Li4NF (No. 88), C atom occupying a N lattice site, 1 in every 8 substituted
functional: PBE0@PBE
calculated gap between filled and empty levels: 2.073 eV
net spin moment of the cell: 1 μB
largest spin moment on one atom: 0.199 μB

BiSb3Te6 (No. 8)
functional: vdW-DF-C09
calculated gap between filled and empty levels: 0.036 eV

In3GaSbAs3 (No. 25), in-plane biaxial strain of +1%, (001)-oriented, i.e. {001} in the tetragonal setting
functional: PBEsol+D3
calculated gap between filled and empty levels: 0.000 eV

Mg2TiSiO6 (Cm), neutral O vacancy (next to 1 Si), 30-atom cell
functional: HSE06
calculated gap between filled and empty levels: 1.923 eV

In2GaSbAs2 (No. 156), neutral Ga-site vacancy (next to 1 As and 3 Sb), 48-site supercell
functional: HSE06
calculated gap between filled and empty levels: 0.000 eV

Cd3TeS2 (No. 8), Sb atom occupying a Te lattice site, 1 in every 6 substituted
functional: r²SCANh
calculated gap between filled and empty levels: 0.968 eV
net spin moment of the cell: 1 μB
largest spin moment on one atom: 0.257 μB

ordered Hf0.75Zr0.25Se2 (No. 164), neutral Hf-site vacancy (site 2 of 2), 36-site supercell
functional: PBE
remark: doubtful: the moment doesn't fit the electron count, so bands are partly filled on this k-mesh
calculated gap between filled and empty levels: 0.000 eV

Bi3AlO6 (No. 146), Sn atom occupying a Bi lattice site (site 3 of 3), 1 in every 9 substituted
functional: PBE0@PBE
calculated gap between filled and empty levels: 1.698 eV
net spin moment of the cell: 1 μB
largest spin moment on one atom: 0.194 μB

TiSiC2 (No. 186), Bi atom occupying a Ti lattice site, Bi doping level: 25%
functional: TASK
calculated gap between filled and empty levels: 0.000 eV

WMoS2Te2 (No. 187), neutral S antisite on the W site, 24-site supercell
functional: r²SCAN+rVV10
calculated gap between filled and empty levels: 0.000 eV

Ge3Si (Cm), neutral Si vacancy (site 3 of 3), 36-atom cell
functional: PBEsol
calculated gap between filled and empty levels: 0.000 eV

K2PtCl4 (No. 123), Sb atom occupying a Pt lattice site, 1 in every 4 substituted
functional: PBEsol
calculated gap between filled and empty levels: 0.641 eV